Simulation summary

Au6AgIn2Sb (No. 8), Pb-for-In substitution (10-fold site), 1 of 6 replaced by MACE-MPA-0 (machine-learned potential) -> substitution energy 0.4 eV